Sc5GaN6 [Pm], neutral vacancy on the N sublattice (VN) (site 5 of 6), 24-atom cell, from the pure elements
functional: DFT-PBEsol
defect formation energy: 2.71 eV

Zr2Hf2C3N [R-3m], neutral N on the C site (NC) (next to 3 Hf and 3 Zr), 32-atom cell, from the pure elements
functional: PET-OMAD-S (machine-learned potential)
defect formation energy: -2.17 eV

Sn3Ge5 [P3m1], neutral vacancy on the Sn sublattice (VSn) (next to 3 Ge and 1 Sn), 32-atom cell, Sn-rich
functional: DFT (r2SCAN)
remark: doubtful: it includes the strain energy of another functional's geometry
defect formation energy: 1.35 eV

scheelite-type ZnCaF4, neutral vacancy on the Zn sublattice (VZn), 24-atom cell, from the pure elements
functional: DFT-PBE
remark: doubtful
defect formation energy: 8.46 eV

Na6AsPSe8 [P-4], neutral Na vacancy (site 1 of 4), 32-atom cell, from the pure elements
functional: PET-OMat-S (machine-learned potential)
defect formation energy: 2.37 eV

Zn2MgO3 [P2/m], neutral interstitial H (H_i), 48-atom cell, from the pure elements
functional: DFT (r2SCAN)
remark: doubtful: it includes the strain energy of another functional's geometry
defect formation energy: 2.22 eV

MoGeSi [I4mm], neutral Ge on the Si site (GeSi), 27-atom cell, from the pure elements
functional: DFT-PBEsol
defect formation energy: 0.53 eV

ZrSn2S6, neutral Sn vacancy in a sheet, 27-atom cell, from the pure elements
functional: DFT-PBEsol
defect formation energy: 3.05 eV

In2Sc3N5 [C2/m], neutral interstitial Li (Li_i), 30-atom cell, from the pure elements
functional: MACE-MPA-0+D3(BJ) (machine-learned potential)
defect formation energy: 1.88 eV

AlSc2N3 [P21/m], neutral Sc on the Al site (ScAl), 24-atom cell, from the pure elements
functional: MACE-MPA-0 (machine-learned potential)
defect formation energy: -1.82 eV

NbS2, neutral vacancy on the Nb sublattice (VNb) in a sheet, 36-atom cell, S-rich
functional: SevenNet-l3i5 (machine-learned potential)
defect formation energy: 2.04 eV

Mo2W2Se7Te [Cm], neutral Mo on the Se site (MoSe) (site 1 of 7), 24-atom cell, from the pure elements
functional: DFT (LDA)
remark: doubtful: it includes the strain energy of another functional's geometry
defect formation energy: 5.42 eV

Ge4S2TeSe [Pm], neutral Ge on the Se site (GeSe), 32-atom cell, from the pure elements
functional: SevenNet-l3i5 (machine-learned potential)
remark: doubtful: it includes the strain energy of another functional's geometry
defect formation energy: 1.57 eV

PdS2, neutral vacancy on the S sublattice (VS) in a sheet, 24-atom cell, S-rich
functional: DFT (r2SCAN)
defect formation energy: 2.22 eV

chalcopyrite AlCuSe2, neutral native Cu interstitial (Cu_i), 32-atom cell, from the pure elements
functional: SevenNet-l3i5 (machine-learned potential)
defect formation energy: 1.35 eV

wurtzite AlAs [P63mc], neutral Al vacancy, 36-atom cell, Al-rich
functional: DFT-PBEsol
defect formation energy: 3.92 eV

Zn2SSe [P3m1], neutral Se on the S site (SeS), 36-atom cell, from the pure elements
functional: DFT-PBEsol
defect formation energy: 0.31 eV

SiO2 [Cm], neutral vacancy on the O sublattice (VO) (site 8 of 14), 36-atom cell, O-rich
functional: PBE+D3(BJ)
remark: doubtful: it includes the strain energy of another functional's geometry
defect formation energy: 4.90 eV

IrK4O4 [I4/m], neutral native Ir interstitial (Ir_i), 36-atom cell, from the pure elements
functional: DFT-PBEsol
defect formation energy: 2.55 eV

AlIn2N3 [P3m1], neutral In on the Al site (InAl) (site 1 of 2), 36-atom cell, from the pure elements
functional: DFT-PBE
defect formation energy: 2.15 eV

fluorite-type NiSi2, neutral vacancy on the Ni sublattice (VNi), 24-atom cell, Si-rich
functional: DFT-PBE
defect formation energy: 1.23 eV

Ti4C3N [R-3m], neutral N on the C site (NC) (site 2 of 2), 32-atom cell, from the pure elements
functional: DFT-PBE
defect formation energy: -1.86 eV

NiCo2Fe [I-4m2], neutral vacancy on the Co sublattice (VCo) (site 1 of 2), 32-atom cell, from the pure elements
functional: DFT-PBEsol
defect formation energy: 2.06 eV

NiSr2TeO6 [I4/m], neutral interstitial H (H_i), 30-atom cell, from the pure elements
functional: DFT-PBE
defect formation energy: 0.21 eV